crystal	case	method	remark	result
a-In-Ga-O (cation ratio In:Ga = 2:1)	O atom (neighbours In at 2.05 Å (which has 4 O), Ga at 2.16 Å (5 O), In at 2.19 Å (5 O), In at 2.53 Å (6 O)), pristine structure from quench run 6, 1 eV line broadening, absolute energy scale set by the measured peak of ZnO	r²SCAN with half a core hole	not checked against measurements; a learned potential made the glass	peak absorption cross section at the oxygen K edge (1st peak out of 4) 1.16 Mb; peak absorption cross section at the oxygen K edge (2nd peak out of 4) 0.92 Mb; peak absorption cross section σ_peak at the oxygen K edge (3rd peak out of 4) 0.79 Mb; photoabsorption cross-section σ at O K-edge peak 4 of 4 0.42 Mb
one cadmium atom on an unsupported, defect-free monolayer of 1T-TiS2	at the first-order saddle point of the penetration path	r²SCAN+rVV10	-	deformation energy of the sheet 4.15 eV
pristine Ru(0001) slab	band of the antisymmetric deformation of CH3 bonded to N (the lower in wavenumber of 2 such; 2 modes per cell) at the reacting site before the step SiMe3* → SiMe2* + Me* (earlier: SiMe3(NMe2) dissociates at its bond to NMe2), cell area 1.0 nm²	r²SCAN+rVV10	such values missed their lab check in r2SCAN+rVV10	mean harmonic wavenumber weighted by IR intensity 1371 cm⁻¹; ν̃_harm with H replaced by ²H 982 cm⁻¹
HBr* decomposition into Br* and H* on the Al-terminated (110) surface of D0₂₃-structured ZrAl3	-	r²SCAN+rVV10//rev-vdW-DF2	not checked against measurements	ΔrE for separately adsorbed species -2.06 eV